Relaxed structures from a DFT study of Mg on Al's site next to a vacancy of Al in Al2O3 (C2/m); on the Al site with 4 O at a mean 1.77 Å and the Al site with 6 O at a mean 1.93 Å

They can include metastable forms, forms that only their symmetry keeps from distorting, and reference structures, such as a clean host or a free molecule. Many lattices were held, and may come from another functional. Learned potentials proposed many of the starting structures, and made any amorphous part.

A supercell with the defect (74 Al, 1 Mg and 114 O atoms, charge -1, net moment 3 μB), relaxed in HSE06:
189
Lattice="1.3533 11.64 -5.4554 -10.4556 5.82 -5.4297 3.1978 7.275 10.8979" pbc="T T T"
Al -8.427 17.465 -9.271
O -8.047 11.632 -7.583
O -8.041 14.554 -7.568
O -8.044 17.477 -7.562
Al -5.195 12.984 -7.044
Al -5.204 15.953 -7.048
O -4.281 14.488 -6.758
Al -8.38 10.183 -6.489
Al -2.443 14.516 -6.458
Al -8.332 13.094 -6.444
Al -8.341 16.018 -6.433
O -0.583 11.648 -5.778
O -6.506 13.067 -5.809
O -6.511 15.996 -5.816
O -6.515 18.907 -5.811
O -6.628 10.175 -5.669
O -8.496 8.731 -5.066
O -8.496 11.634 -5.083
O -2.579 13.1 -5.055
O -8.5 14.537 -5.075
O -2.581 16.016 -5.071
O -2.565 10.192 -4.987
Al -6.665 14.555 -4.454
Al -6.648 5.794 -4.448
Al -6.651 8.666 -4.41
Al -0.752 10.189 -4.414
Al -6.656 11.682 -4.411
Al -0.74 13.093 -4.424
Al -6.665 17.467 -4.435
Al -6.678 20.381 -4.446
O -4.818 8.697 -4.138
O 1.094 10.19 -4.117
O -4.823 11.648 -4.145
O 1.102 13.102 -4.14
O -4.832 14.539 -4.145
O -4.816 17.46 -4.11
Al -3.883 7.243 -3.826
Al -3.915 10.175 -3.844
Al -3.887 13.097 -3.821
Al -3.891 15.989 -3.828
O -6.95 4.349 -3.303
O -6.965 7.237 -3.293
O -1.056 8.724 -3.297
O -6.951 10.168 -3.311
O -1.04 11.656 -3.289
O -6.97 13.107 -3.301
O -1.01 14.566 -3.318
O -6.993 15.994 -3.329
O -6.987 18.926 -3.324
O -6.992 21.83 -3.311
O -3.421 15.87 -2.179
O -3.426 19.049 -2.183
O -3.497 4.338 -2.119
O -3.496 7.263 -2.119
O -3.517 10.175 -2.125
O -3.496 13.061 -2.118
Al -0.665 5.827 -1.632
Al -6.572 7.241 -1.583
Al -0.643 8.745 -1.605
Al -6.565 10.17 -1.59
Al -0.647 11.687 -1.586
Al -6.574 13.088 -1.589
Al -0.652 14.676 -1.599
Al -6.603 16.003 -1.613
Al -6.602 18.92 -1.612
Al -6.596 21.835 -1.604
O 0.253 4.362 -1.328
O -5.635 5.785 -1.3
O 0.275 7.275 -1.317
O -5.636 8.704 -1.319
O 0.274 10.209 -1.316
O -5.64 11.629 -1.316
O 0.262 13.161 -1.321
O -5.655 14.547 -1.321
O -5.737 17.46 -1.348
O -5.663 20.381 -1.323
O 0.313 16.065 -1.181
Al -3.792 5.802 -0.991
Al -3.797 8.728 -0.995
Al -3.795 11.63 -0.975
Al 2.095 13.12 -0.986
Al -3.809 14.539 -1.005
Mg -3.773 17.459 -1.035
Al -3.812 20.383 -1.017
O -1.954 2.909 -0.367
O -1.955 5.819 -0.402
O -1.953 8.734 -0.375
O -7.857 10.173 -0.36
O -7.863 13.102 -0.353
O -1.949 11.637 -0.349
O -1.95 14.533 -0.348
O -1.867 17.458 -0.089
Al 0.052 17.462 -0.001
O -3.935 7.259 0.382
O -3.946 10.173 0.389
O 1.953 11.648 0.359
O -3.951 13.06 0.382
O 1.968 14.56 0.369
O -3.968 15.883 0.413
O -3.967 19.033 0.405
O -3.941 21.853 0.369
Al -2.097 4.321 0.95
Al -2.094 7.324 0.952
Al -2.102 10.195 1.022
Al -8.116 11.646 1.023
Al -2.095 13.085 1.013
Al -2.209 15.877 0.975
Al -2.209 19.037 0.969
O -0.281 4.383 1.324
O -0.277 7.279 1.324
O -6.194 8.741 1.302
O -0.253 10.216 1.313
O -6.214 11.642 1.328
O -0.244 13.172 1.342
O -6.206 14.533 1.341
O -6.179 17.457 1.33
O -6.188 20.383 1.347
O -0.323 16.132 1.381
O -0.326 18.781 1.383
Al 0.661 2.923 1.608
Al 0.667 5.83 1.592
Al -5.249 7.296 1.624
Al 0.664 8.751 1.604
Al -5.27 10.195 1.621
Al 0.667 11.692 1.615
Al -5.26 13.083 1.617
Al 0.69 14.676 1.629
Al -5.267 15.984 1.607
Al -5.259 18.924 1.603
Al -5.229 21.826 1.616
O -2.387 17.458 2.019
O -2.467 5.823 2.052
O -2.36 8.724 2.132
O -2.391 11.642 2.147
O -2.432 14.517 2.162
O -2.436 20.395 2.159
Al -0.675 17.455 2.83
O 1.164 5.824 3.249
O 1.078 2.918 3.305
O 1.06 8.733 3.307
O -4.853 10.219 3.324
O 1.043 11.641 3.328
O -4.849 13.097 3.329
O 1.107 14.559 3.332
O -4.852 16.005 3.32
O 1.117 20.348 3.334
O 1.024 17.456 3.432
Al -2.002 8.623 3.853
Al -1.997 11.64 3.856
Al -1.993 14.638 3.858
O -1.007 16.061 4.018
O -1.001 18.849 4.018
O -1.104 10.149 4.131
O -7.005 11.646 4.15
O -1.093 13.129 4.145
O -6.992 14.55 4.142
O -1.045 7.226 4.278
Al 0.806 4.386 4.411
Al 0.801 7.262 4.41
Al 0.748 13.105 4.446
Al 0.728 10.171 4.468
Al -5.154 11.645 4.467
Al -5.142 14.547 4.459
Al 0.79 15.999 4.513
Al 0.796 18.91 4.52
O -3.302 8.746 5.103
O 2.566 10.172 5.077
O -3.296 11.644 5.1
O 2.573 13.104 5.087
O -3.302 14.564 5.1
O 2.606 16.007 5.115
O 0.579 5.821 5.673
O 0.607 8.72 5.831
O 0.59 11.631 5.817
O -5.289 13.099 5.833
O 0.604 14.555 5.832
Al 2.417 8.724 6.438
Al 2.432 11.637 6.418
Al 2.441 14.553 6.447
Al -3.444 10.185 6.454
O -1.601 10.096 6.802
O -1.612 13.055 6.791
Al -0.665 8.593 7.088
Al -0.691 11.575 7.069
O 2.105 7.28 7.582
O 2.129 10.194 7.571
O 2.128 13.092 7.569
Al 2.514 7.277 9.285
Al 2.522 10.177 9.271

A supercell with the defect (74 Al, 1 Mg and 114 O atoms, charge -1, net moment 1 μB), relaxed in HSE06:
189
Lattice="1.3533 11.64 -5.4554 -10.4556 5.82 -5.4297 3.1978 7.275 10.8979" pbc="T T T"
Al -8.426 17.465 -9.271
O -8.047 11.632 -7.584
O -8.04 14.554 -7.568
O -8.044 17.476 -7.562
Al -5.195 12.984 -7.044
Al -5.204 15.953 -7.049
O -4.281 14.488 -6.758
Al -8.38 10.183 -6.49
Al -2.442 14.515 -6.458
Al -8.331 13.094 -6.444
Al -8.341 16.018 -6.433
O -0.583 11.648 -5.778
O -6.505 13.067 -5.809
O -6.511 15.996 -5.816
O -6.515 18.906 -5.811
O -6.628 10.175 -5.67
O -8.496 8.731 -5.066
O -8.495 11.634 -5.083
O -2.579 13.1 -5.055
O -8.5 14.537 -5.076
O -2.581 16.016 -5.071
O -2.565 10.191 -4.987
Al -6.665 14.555 -4.454
Al -6.648 5.794 -4.448
Al -6.651 8.666 -4.41
Al -0.752 10.189 -4.414
Al -6.656 11.682 -4.411
Al -0.74 13.093 -4.424
Al -6.665 17.467 -4.436
Al -6.678 20.381 -4.446
O -4.818 8.696 -4.138
O 1.094 10.19 -4.117
O -4.823 11.648 -4.146
O 1.103 13.101 -4.14
O -4.832 14.539 -4.146
O -4.816 17.46 -4.111
Al -3.883 7.243 -3.827
Al -3.915 10.175 -3.844
Al -3.887 13.097 -3.821
Al -3.891 15.989 -3.828
O -6.95 4.349 -3.303
O -6.965 7.237 -3.294
O -1.056 8.724 -3.297
O -6.95 10.168 -3.311
O -1.039 11.656 -3.289
O -6.97 13.107 -3.301
O -1.01 14.566 -3.318
O -6.993 15.993 -3.33
O -6.987 18.926 -3.325
O -6.991 21.83 -3.311
O -3.421 15.87 -2.179
O -3.426 19.049 -2.183
O -3.496 4.338 -2.119
O -3.495 7.263 -2.12
O -3.517 10.175 -2.125
O -3.496 13.06 -2.118
Al -0.665 5.827 -1.632
Al -6.572 7.241 -1.583
Al -0.643 8.745 -1.605
Al -6.564 10.17 -1.59
Al -0.647 11.687 -1.586
Al -6.574 13.088 -1.589
Al -0.652 14.676 -1.599
Al -6.604 16.003 -1.613
Al -6.602 18.92 -1.612
Al -6.596 21.835 -1.604
O 0.253 4.362 -1.328
O -5.635 5.785 -1.3
O 0.275 7.275 -1.317
O -5.636 8.704 -1.319
O 0.274 10.208 -1.316
O -5.639 11.629 -1.316
O 0.262 13.16 -1.321
O -5.655 14.547 -1.321
O -5.737 17.46 -1.348
O -5.664 20.381 -1.323
O 0.313 16.065 -1.18
Al -3.792 5.802 -0.992
Al -3.797 8.728 -0.996
Al -3.795 11.63 -0.975
Al 2.096 13.119 -0.987
Al -3.809 14.539 -1.005
Mg -3.774 17.459 -1.034
Al -3.812 20.383 -1.017
O -1.954 2.908 -0.367
O -1.954 5.818 -0.402
O -1.953 8.734 -0.375
O -7.856 10.173 -0.36
O -7.862 13.102 -0.353
O -1.948 11.637 -0.35
O -1.95 14.533 -0.348
O -1.867 17.458 -0.09
Al 0.052 17.462 -0.001
O -3.935 7.259 0.382
O -3.946 10.173 0.389
O 1.953 11.648 0.359
O -3.951 13.06 0.382
O 1.968 14.56 0.368
O -3.968 15.883 0.413
O -3.967 19.033 0.405
O -3.941 21.853 0.369
Al -2.097 4.321 0.95
Al -2.094 7.323 0.952
Al -2.101 10.195 1.022
Al -8.116 11.646 1.023
Al -2.095 13.085 1.013
Al -2.208 15.877 0.975
Al -2.209 19.037 0.968
O -0.28 4.383 1.324
O -0.277 7.279 1.324
O -6.193 8.74 1.302
O -0.252 10.216 1.313
O -6.214 11.641 1.328
O -0.244 13.172 1.341
O -6.206 14.533 1.341
O -6.179 17.457 1.33
O -6.188 20.384 1.347
O -0.323 16.132 1.381
O -0.326 18.781 1.383
Al 0.662 2.923 1.608
Al 0.668 5.83 1.592
Al -5.248 7.296 1.624
Al 0.664 8.751 1.604
Al -5.269 10.195 1.62
Al 0.667 11.692 1.615
Al -5.26 13.083 1.617
Al 0.691 14.675 1.629
Al -5.267 15.984 1.607
Al -5.259 18.924 1.602
Al -5.228 21.826 1.616
O -2.386 17.458 2.018
O -2.467 5.823 2.052
O -2.36 8.724 2.132
O -2.391 11.642 2.147
O -2.431 14.517 2.162
O -2.436 20.395 2.158
Al -0.675 17.455 2.83
O 1.165 5.824 3.248
O 1.078 2.918 3.305
O 1.06 8.733 3.307
O -4.853 10.219 3.324
O 1.043 11.641 3.327
O -4.849 13.097 3.329
O 1.108 14.559 3.332
O -4.852 16.005 3.32
O 1.118 20.348 3.334
O 1.025 17.456 3.432
Al -2.001 8.623 3.853
Al -1.996 11.64 3.856
Al -1.993 14.638 3.858
O -1.007 16.061 4.017
O -1.001 18.849 4.018
O -1.103 10.149 4.131
O -7.005 11.646 4.149
O -1.092 13.128 4.145
O -6.992 14.55 4.142
O -1.045 7.226 4.278
Al 0.806 4.386 4.411
Al 0.801 7.262 4.41
Al 0.748 13.105 4.446
Al 0.729 10.171 4.467
Al -5.154 11.644 4.467
Al -5.141 14.547 4.458
Al 0.79 15.999 4.513
Al 0.796 18.909 4.52
O -3.302 8.745 5.103
O 2.567 10.172 5.077
O -3.296 11.644 5.1
O 2.573 13.104 5.087
O -3.301 14.565 5.1
O 2.606 16.007 5.114
O 0.579 5.821 5.673
O 0.607 8.72 5.831
O 0.59 11.631 5.817
O -5.289 13.098 5.832
O 0.604 14.555 5.832
Al 2.418 8.724 6.438
Al 2.432 11.637 6.418
Al 2.442 14.553 6.446
Al -3.444 10.185 6.454
O -1.601 10.095 6.801
O -1.612 13.055 6.791
Al -0.665 8.593 7.088
Al -0.691 11.575 7.068
O 2.105 7.279 7.582
O 2.129 10.194 7.571
O 2.129 13.092 7.569
Al 2.514 7.277 9.285
Al 2.522 10.176 9.27
